Ta3AlC2 in P63/mmc was studied in r²SCAN, where its electrical resistivity along the a axis at 300 K equals 23 μΩ·cm and its electrical resistivity along the c axis at 300 K equals 35 μΩ·cm.
P-type carriers in Sc4Ti3O12 in P1 was studied in r²SCAN with spin–orbit coupling, where its Seebeck coefficient S at T = 300 K and doping concentration 1e+18 cm⁻³ equals 711 μV/K, its Seebeck coefficient S at T = 300 K and doping concentration 1e+19 cm⁻³ equals 513 μV/K, its Seebeck coefficient S at T = 300 K and doping concentration 1e+20 cm⁻³ equals 322 μV/K and its Seebeck coefficient S at T = 300 K and doping concentration 1e+21 cm⁻³ equals 153 μV/K.
Within r²SCAN+rVV10, Cu2MnSiTe4 in I-42m (at 300 K) is found to have a κL along a in a single 100 nm grain of 3.2 W/m-K, a lattice thermal conductivity along the b axis within a single 100 nm grain of 3.2 W/m-K and an intragrain lattice thermal conductivity along c for a grain size of 100 nm of 2.5 W/m-K.
Within HSE, tellurium(IV) fluoride (TeF4) in P212121 is found to have an ion-clamped dielectric constant of 2.62, a refractive index n of 1.62, a double refraction of 0.115, a reflectance in the transparent region below the gap of 0.056 and an electronic contribution to the polarizability of 5.92 Å³ per formula unit.
BaHf(PO4)2 in P-3m1 was studied in r²SCAN, where its convex hull distance ΔE_hull equals 8 meV per atom, its cohesion energy equals 6.25 eV/atom, its calculated density equals 4.66 g/cm3 and its ΔEf with SOC equals -3.094 eV/atom.
(H3O)CdCl3 in Pnma was studied in r²SCAN and r²SCAN+rVV10, where its ion-clamped dielectric constant equals 2.92, its ionic permittivity equals 4.42, its refractive index n equals 1.71, its double refraction equals 0.081, its reflectance in the transparent region below the gap equals 0.069 and its electronic contribution to the polarizability equals 12.3 Å³ per formula unit.
P-type carriers in BaSrMgTeO6 in F-43m was studied in r²SCAN with spin–orbit coupling, where its Seebeck coefficient S at T = 300 K and doping concentration 1e+18 cm⁻³ equals 732 μV/K, its Seebeck coefficient S at T = 300 K and doping concentration 1e+19 cm⁻³ equals 534 μV/K, its Seebeck coefficient S at T = 300 K and doping concentration 1e+20 cm⁻³ equals 338 μV/K and its Seebeck coefficient S at T = 300 K and doping concentration 1e+21 cm⁻³ equals 155 μV/K.
strontium oxide chloride (Sr4OCl6) in P63mc was studied in r²SCAN+rVV10 and r²SCAN, where its maximum TSM electromechanical coupling k² equals 1.3 %, its max. e31,f (clamped film) equals 0.16 C/m² and its maximum energy harvesting figure of merit equals 0.39 GPa.